Simulation summary

| Crystal | Space group | Case | Method | Result |
|---|---|---|---|---|
| GeIn2O7Si | Cm | - | SevenNet-l3i5 (machine-learned potential) | bulk modulus B 132 GPa |
| AgCu2Au | P3m1 | -1.2% biaxial strain in the (10-10) plane | revPBE | density of states within about 0.2 eV of the Fermi energy 0.303 states/eV per atom; Fermi velocity averaged over the Fermi surface 11.12 10⁵ m/s; average of the two in-plane principal stresses (tension taken as positive) -1.714 GPa |